Calculated properties

- Cr<sub>2</sub>Sr<sub>3</sub>O<sub>6</sub> (space group I4/mmm, No. 139): HSE theoretical electronic band gap 1.29 eV
- La2Au5Al8Si2 (space group Cmmm): r²SCAN cell volume per atom 19.5 Å³ per atom
- NbU<sub>3</sub>Rb<sub>2</sub>O<sub>12</sub> (space group C2/m, No. 12): r²SCAN+U shifted to the HSE06 gap long-wavelength index of refraction 1.98, optical permittivity ε<sub>opt</sub> 3.94, index of refraction n for 589 nm light 2.05, birefringence Δn at long wavelengths 0.016, 589 nm birefringence 0.016, Abbe number (ν<sub>d</sub>) 20
- C<sub>3</sub>H<sub>12</sub>B<sub>5</sub>NO<sub>10</sub> (space group P-1, No. 2): r²SCAN+rVV10 valence-band separation E<sub>v1</sub> − E<sub>v2</sub> 0.01 eV
- PdEuGe<sub>3</sub> (space group I4mm, No. 107): r²SCAN shortest Pd–Ge distance 2.46 Å, shortest Eu–Ge distance 3.30 Å
- GaNi<sub>9</sub>B<sub>8</sub> (space group Cmcm, No. 63): r²SCAN DOS at E<sub>F</sub> 0.45 per eV per atom
- La3Pt2B2N3 (space group I4/mmm): r²SCAN elastic tensor component C<sub>11</sub> 252 GPa, elastic tensor component C<sub>12</sub> 144 GPa, elastic tensor component C<sub>13</sub> 95.9 GPa, elastic tensor component C<sub>33</sub> 326 GPa, elastic tensor component C<sub>44</sub> 73.9 GPa, elastic tensor component C<sub>66</sub> 126 GPa
- ZrRb<sub>2</sub>Si<sub>2</sub>O<sub>7</sub> (space group P2<sub>1</sub>/m, No. 11): r²SCAN cell volume per atom 14.7 Å³ per atom
- AuCs<sub>6</sub>H<sub>2</sub>Br<sub>3</sub> (space group C2/m, No. 12): r²SCAN+rVV10 Cs 5p PDOS per atom integrated over occupied states 6.0, mean energy of the filled cesium 5p states measured from the valence band edge -8.01 eV, Au 5d PDOS per atom integrated over occupied states 10, mean energy of the filled gold 5d states measured from the valence band edge -1.88 eV, H 1s PDOS per atom integrated over occupied states 1.6, mean energy of the filled hydrogen 1s states measured from the valence band edge -0.07 eV
- K<sub>2</sub>RbBr<sub>3</sub> (space group P-3m1, No. 164): HSE theoretical minimum direct band gap 5.61 eV, theoretical SOC-corrected band gap 5.44 eV, theoretical smallest direct gap including spin–orbit coupling (SOC) 5.44 eV
- UPtRb<sub>2</sub>O<sub>6</sub> (space group Fm-3m, No. 225): r²SCAN shortest Pt–O distance 2.03 Å, shortest U–O distance 2.09 Å, shortest Rb–O distance 2.91 Å
- MnNi5Te (space group P4/mmm): r²SCAN ħω_p 3.59 eV, v<sub>F</sub>,rms 3.45 ×10⁵ m/s, ρλ 16.7 ×10⁻¹⁶ Ω m², ħω_p,min 3.57 eV, Drude plasma energy (maximum over directions) 3.62 eV, product of bulk resistivity and mean free path (ρ<sub>0λ</sub>) along the optimal axis 15.8 ×10⁻¹⁶ Ω m²
- Al<sub>4</sub>Zn<sub>4</sub>Mg<sub>5</sub> (space group I4/m, No. 87): r²SCAN ρλ product along the least favorable axis 12.7 ×10⁻¹⁶ Ω m²
- Zr4Zn2S (space group C2/m): r²SCAN (remark: metallic, and in good metals electrons carry most of the heat) B/G 2.41, longitudinal sound velocity v<sub>L</sub> 5.31 km s⁻¹, shear wave velocity 2.74 km s⁻¹, mean sound velocity v<sub>m</sub> 3.07 km s⁻¹, T<sub>Debye</sub> 340 K, lower limit of lattice thermal conductivity 0.83 W/(m·K)
- Al<sub>4</sub>FeSr (space group Pmma, No. 51): r²SCAN EFG V<sub>zz</sub> (Sr) -3.43 ×10²¹ V/m², Sr quadrupolar asymmetry parameter η<sub>Q</sub> 0.78, size of the Sr NMR quadrupolar coupling C<sub>Q</sub> 25.3 MHz, highest nuclear quadrupole resonance frequency of strontium 4.00 MHz, EFG V<sub>zz</sub> (Fe) -4.43 ×10²¹ V/m², Fe quadrupolar asymmetry parameter η<sub>Q</sub> 0.10
- Rb<sub>6</sub>HCl<sub>2</sub>F<sub>3</sub> (space group C2/m, No. 12): r²SCAN+rVV10 E<sub>hull</sub> 33 meV/atom, atomisation energy per atom 3.28 eV/atom, density 3.33 g cm⁻³
- Rb4HBr2Cl (space group P2/m): r²SCAN+rVV10 shifted to the HSE06 gap long-wavelength index of refraction 1.59, optical permittivity ε<sub>opt</sub> 2.53, index of refraction n for 589 nm light 1.62, birefringence Δn at long wavelengths 0.004, 589 nm birefringence 0.004, Abbe number (ν<sub>d</sub>) 31
- Ni<sub>2</sub>Ti<sub>3</sub>Si<sub>4</sub> (space group C2/m, No. 12): r²SCAN ħω_p 2.53 eV, v<sub>F</sub>,rms 2.78 ×10⁵ m/s, ρλ 22.9 ×10⁻¹⁶ Ω m², ħω_p,min 2.13 eV, Drude plasma energy (maximum over directions) 3.17 eV, product of bulk resistivity and mean free path (ρ<sub>0λ</sub>) along the optimal axis 14.8 ×10⁻¹⁶ Ω m²
- SrNi4Ga2 (space group I4/mcm): r²SCAN width of the hyperbolic frequency range 0.00 eV, average interband contribution to Im(ε) in the 800–2500 nm range 37
- ZnY<sub>5</sub>S<sub>4</sub> (space group I4/m, No. 87): r²SCAN DOS at E<sub>F</sub> 0.31 per eV per atom
- Ir<sub>2</sub>B<sub>3</sub> (space group P6<sub>3</sub>/mmc, No. 194): r²SCAN mean Bader charge on iridium atoms -0.44 e, mean Bader charge on boron atoms 0.29 e
- Pt<sub>3</sub>LaGe<sub>2</sub> (space group P6<sub>3</sub>/mmc, No. 194): r²SCAN theoretical electronic band gap 0.00 eV
- Al<sub>3</sub>Zn<sub>2</sub>Y<sub>2</sub> (space group Cmcm, No. 63): r²SCAN Fermi-level DOS projected onto Y 4d orbitals (per eV per Y atom) 0.67, Fermi-level DOS projected onto Zn 3d orbitals (per eV per Zn atom) 0.008, Fermi-level DOS projected onto Al 3p orbitals (per eV per Al atom) 0.22
- Ag<sub>2</sub>SrSiF<sub>8</sub> (space group P2/m, No. 10): r²SCAN band gap pressure coefficient 11.4 meV/GPa, theoretical bandgap volume deformation potential α<sub>V</sub> -0.49 eV, theoretical hydrostatic deformation potential of the lowest direct gap (dE/d ln V) -0.49 eV, bulk modulus −V(∂P/∂V) 43.3 GPa